Computed values

formula & space group & theory & formation energy [eV per atom] \\
\hline
Pb$_{2}$AlNbO$_{6}$ & Fm$\bar{3}$m & LDA & -2.5 \\